{"formula": "TaNbO5", "sg": "P4/nmm, #129", "xc": "DFT (PBEsol)", "remark": "doubtful: two programs disagree under PBEsol", "formation energy per atom [eV atom⁻¹]": -2.79}
{"formula": "TiTaNb3", "sg": "P-1", "case": "neutral Ti-on-Nb antisite (next to 4 Nb, 2 Ta and 2 Ti), 30-atom cell", "xc": "hybrid DFT (HSE06)", "density of states within about 0.4 eV of the Fermi energy [states/eV per atom]": 1.119}
{"formula": "Ca3Ag8Ga", "sg": "Cm, #8", "case": "neutral Ga(Ca) center (next to 12 Ag and 4 Ca), 36-atom host supercell, chemical potentials taken from the elemental phases", "xc": "DFT-LDA", "remark": "doubtful: it includes the strain energy of another functional's geometry", "ΔEf [eV]": 1.37}
{"formula": "half-Heusler MgPtSn", "case": "neutral V(Sn) center, 24-atom host supercell, chemical potentials taken from the elemental phases", "xc": "LAK", "remark": "doubtful", "ΔEf [eV]": 2.06}
{"formula": "CaCuO2", "sg": "Cmcm", "case": "(001) surface, 7.7 Å film", "xc": "HSE12s", "remark": "doubtful: this k-mesh is coarse for a metal", "VBM depth below vacuum [eV]": 4.75}
{"formula": "AuNiBi", "sg": "F-43m, #216", "case": "Al(Ni) center, substituted fraction x = 1/8", "xc": "hybrid DFT (HSE06)", "remark": "doubtful: it includes the strain energy of another functional's geometry", "ΔE_sub [eV]": -0.13}
{"formula": "MgYScAl", "sg": "F-43m, #216", "case": "neutral Al(Y) center, 32-atom host supercell, chemical potentials taken from the elemental phases", "xc": "SCAN", "remark": "doubtful: it includes the strain energy of another functional's geometry", "ΔEf [eV]": 1.05}
{"formula": "Cu2HfS2Se", "sg": "C2/m, #12", "case": "(001) surface plane, film thickness 19.9 Å", "xc": "TM", "remark": "doubtful: it includes the strain energy of another functional's geometry", "specific surface energy [J m-2]": 0.51}